Computed values

a-HfO₂ slab with 6.7 surface OH per nm², reaction [C4H9S]* + HfCpCl3 → Cl* + [C4H9S]Hf(C5H5)Cl2 (HfCpCl3 = trichloro(cyclopentadienyl)hafnium) at a full inhibitor layer of butanethiol (bound by BuSH + OH* → C4H9S* + H2O; 3.3 per nm²), less one molecule per cell,, 1.19 nm² surface unit cell, gas-phase pressure of 10 Pa by transition-state theory on optB88-vdW//r2SCAN+rVV10 (remark: not checked against measurements; an unconfirmed saddle; one patch of a glass that a learned potential made; with estimated vibrations) -> decadic logarithm of the rate coefficient in s⁻¹ for reaction out of the adsorbed state at 250 °C -1.3
a-SiO₂ slab with 4.1 surface OH per nm², reaction O-H* + MoO2Cl2 → O-MoO2Cl* + HCl at a full inhibitor layer of phenylphosphonic acid (bound by PhPO3H2 + OH* → PC6H6O3* + H2O; 3.4 per nm²), less one molecule per cell,, 1.45 nm² surface unit cell, gas-phase pressure of 10 Pa by transition-state theory on ωB97M-V//r2SCAN+rVV10 (remark: not checked against measurements; one patch of a glass that a learned potential made; the slab has a lower form; with estimated vibrations) -> decadic logarithm of the rate coefficient in s⁻¹ for reaction out of the adsorbed state at 400 °C 2.5